At the GGA-PBE level, a neutral vacant Cs site (Va$_\text{Cs}$) in Cs$_2$ReCl$_6$ (No. 225) (pure-element reservoirs, 36-atom supercell) shows a defect formation energy of 4.1 eV.
At the GGA-PBE level, KTlAg6Se4 (Cm) (remark: doubtful) shows a directional harmonic mean hole mass ⟨1/m$_h$*⟩⁻¹ of 0.421 m0.